1. L10 CoNi (P4/mmm), (110)-oriented surface, 5.1 Å film: GGA-PBEsol mean NN distance 2.397 Å, film thickness measured between the outermost atomic centers 3.375 Å, smallest interatomic separation 2.390 Å
2. SbAt3 (R-3), two-dimensional structure, 3 layers: rVV10 mean NN distance 3.154 Å, vertical height h between the lowest and highest atoms 17.68 Å, average layer spacing d_avg 6.964 Å
3. SrAu4ZnIn, (100)-cut slab, about 7 Å thick, with Pt for the outermost Au: GGA-PBEsol mean NN distance 2.682 Å, vertical height h between the lowest and highest atoms 5.196 Å, first-neighbor distance from a substitutional site to the film's host atoms 2.524 Å
4. Ti2GaC (R3m), (11-20)-oriented surface, 6.1 Å film: r²SCAN mean NN distance 2.168 Å, film thickness measured between the outermost atomic centers 4.505 Å, smallest interatomic separation 1.980 Å
5. Ag2NiGaF8 (Cmmm), (010)-oriented surface, 7.4 Å film: r²SCAN mean NN distance 1.961 Å, film thickness measured between the outermost atomic centers 6.304 Å, smallest interatomic separation 1.876 Å
6. Hf3Si2, (101) film, about 8 Å thick, with Ti for the outermost Hf: GGA-PBEsol mean NN distance 2.583 Å, vertical height h between the lowest and highest atoms 7.142 Å, first-neighbor distance from a substitutional site to the film's host atoms 2.496 Å
7. NbRhAu (I4mm), (100) surface, 8.4 Å film: r²SCAN mean NN distance 2.590 Å, film thickness measured between the outermost atomic centers 7.076 Å, smallest interatomic separation 2.436 Å
8. HgZn4STe4 (Imm2), (100)-oriented surface, 8.5 Å film: HSE mean NN distance 2.509 Å, film thickness measured between the outermost atomic centers 7.125 Å, smallest interatomic separation 2.281 Å